Computed values

Task: estimate the r2SCAN+rVV10 with HSE06 band edges result for tetragonal TeO2(101) on tetragonal CuBS2(103).
Answer: valence offset (film less substrate) -1.71 eV and conduction offset (film less substrate) -0.32 eV

Q: What does r²SCAN give for PtGa2 on c-BN(110)?
A: The interface energy is 3.77 J/m².

Task: estimate the r2SCAN+rVV10 with dielectric-dependent hybrid r2SCAN band edges result for I-42d ZnSnSb2(110) on P-4m2 HgCdTe2(100) [zincblende (110)], fit 2 (remark: not checked against measurements).
Answer: valence offset (film less substrate) 0.54 eV and conduction offset (film less substrate) 0.36 eV

Q: What does r2SCAN+rVV10 give for Fm-3m ScS(100) on Fm-3m NaF(100) (remark: this method failed a lab check: work of separation)?
A: The work of separation is 0.27 J/m².

Task: estimate the r2SCAN+rVV10 with HSE06 band edges result for PtSSe/WS2 bilayer (remark: this method failed a lab check: barrier for holes).
Answer: hole barrier from the lower sheet into the upper 0.163 eV

Q: What does r2SCAN+rVV10 give for hexagonal V2AlC(0001) deposited on cubic CoSi2(111)?
A: The work of separation is 4.62 J/m², the shortest distance across is 2.31 Å and the contact potential is -0.25 eV.

Task: estimate the r2SCAN with HSE06's opening result for a-SiO2/largely crystalline HfO2 with a layer of (B,Ce)O_x, B:Ce = 50:50 (remark: a learned potential made the glass).
Answer: computed slab gap 2.585 eV

Q: What does r2SCAN with HSE06 band edges give for crystalline NbZrN2 on an amorphous ZrO2 substrate (remark: a learned potential made the glass; doubtful)?
A: The hole barrier is 4.20 eV.

Q: What does r2SCAN+rVV10 with HSE06 band edges give for a film of CuPd(110) on β-YF3-type YF3(010)?
A: The electron barrier is 4.15 eV.

Task: estimate the HSE06 + spin-orbit coupling result for the AlAsSb (Sb content 75%)/In0.3125Al0.6875As0.1875Sb0.8125 heterojunction, pseudomorphic on GaSb(110).
Answer: electron barrier from the first layer into the second 0.038 eV, hole barrier from the first layer into the second -0.227 eV, computed first layer's gap 1.462 eV and computed second layer's gap 1.273 eV

Q: What does r2SCAN with hybrid band edges give for amorphous Ge0.9Hf0.1O2 on top of GaN (remark: a learned potential made the glass)?
A: The hole barrier is 2.398 eV.

Q: What does r²SCAN give for crystalline Mo3Pd on an amorphous HfSiO4 substrate, with 2 O/nm² at the interface (remark: a learned potential made the glass; this method failed its lab check)?
A: The effective work function is 4.473 eV.

Q: What does r2SCAN+rVV10 with HSE06 band edges give for orthorhombic BaZnOS(010) on rhombohedral KBiS2(10-14)?
A: The valence offset (film less substrate) is -0.54 eV.

Q: What does r2SCAN+rVV10 with HSE06 band edges give for rhombohedral CuAlO2(01-12) covered by trigonal Ta2C(01-11) (remark: this method failed a lab check: a barrier's change between two metals on one substrate)?
A: The electron barrier is 1.25 eV and the hole barrier is 2.24 eV.

Q: What does r²SCAN give for crystalline NbTiN2 on an amorphous HfSiO4 substrate, with 7 O/nm² at the interface (remark: a learned potential made the glass)?
A: The work function of the parted electrode is 5.759 eV.

Q: What does r2SCAN+rVV10 give for cubic Sc2O3(110) deposited on SiO2(100) (I-42d)?
A: The shortest distance across is 1.61 Å.

Q: What does r2SCAN+rVV10 with HSE06 band edges give for cubic Mg2GeO4(110) covered by cubic HoRh(110) (remark: this method failed a lab check: a barrier's change between two metals on one substrate; 4f levels left out)?
A: The electron barrier is 0.88 eV and the hole barrier is 4.37 eV.

Task: estimate the r2SCAN with HSE06 band edges result for Ge(111) covered by ScRu (remark: this method failed its lab check).
Answer: electron barrier 0.46 eV and hole barrier 0.20 eV

Q: What does r2SCAN with HSE06 band edges give for Ga2AsSb(110) covered by TaN (remark: this method failed a lab check: a barrier's change between two contacts on one III–V crystal; this method failed a lab check: a barrier's change between two nitrides or other such compounds on Si or Ge)?
A: The electron barrier is 0.24 eV and the hole barrier is 0.18 eV.

Q: What does r2SCAN+rVV10 give for cubic ZnGa2O4(110) deposited on cubic NiAl(110) (remark: this method missed its lab check)?
A: The electronic permittivity of the film along the normal is 3.88.

Task: estimate the r²SCAN result for Si(100) covered by ReO3.
Answer: interface energy -3.36 J/m²

Task: estimate the r2SCAN+rVV10 result for rhombohedral Ga7Te10(01-12) deposited on tetragonal InGaAs2(112) [zincblende (110)].
Answer: work of separation 0.60 J/m², shortest distance across 2.41 Å and interface dipole 0.10 eV

Task: estimate the r2SCAN with HSE06 band edges result for ZrRu on diamond(110) (remark: this method failed its lab check).
Answer: electron barrier 4.31 eV and hole barrier 0.99 eV

Q: What does r2SCAN+rVV10 give for tetragonal Ti5Se4(110) deposited on TaN(10-11) (P-6m2)?
A: The work of separation is 2.41 J/m², the shortest distance across is 2.24 Å and the contact potential is -0.80 eV.

Q: What does r2SCAN+rVV10 give for orthorhombic ScAlN2(010) deposited on cubic Ir(100) (remark: this method missed its lab check)?
A: The electronic permittivity of the film along the normal is 5.24.

Q: What does dielectric-dependent PBE0 give for amorphous Sn0.6Hf0.4O2 on top of 4H-SiC (remark: a learned potential made the glass)?
A: The computed insulator gap is 4.153 eV.

Task: estimate the r²SCAN result for crystalline V3MoC4 on an amorphous HfO2 substrate, with 2 O/nm² at the interface (remark: a learned potential made the glass; this method failed its lab check).
Answer: effective work function 5.306 eV

Q: What does r2SCAN+rVV10 give for a film of Al(001) on ζ-Fe2N-type Mo2C(111)?
A: The spacing is 1.06 Å.

Task: estimate the r²SCAN result for AlP(110) covered by CoSi2.
Answer: interface energy 1.51 J/m²

Q: What does r2SCAN+rVV10 with HSE06 band edges give for Pm-3m Ba3SnO(110) on C2/c Lu2SiO5(20-1) (remark: this method failed a lab check: a barrier's change between two metals on one substrate)?
A: The electron barrier is 1.22 eV and the hole barrier is 5.29 eV.

Q: What does r2SCAN with hybrid band edges give for amorphous Al0.8La0.2O1.5 on top of Ge (remark: a learned potential made the glass; this method failed its lab check)?
A: The electron barrier is 2.862 eV and the hole barrier is 3.245 eV.

Task: estimate the r2SCAN+rVV10 result for I4/mmm Y2BiO2(103) on I41/amd HfSiO4(110) (remark: this method failed a lab check: work of separation).
Answer: work of separation 1.11 J/m²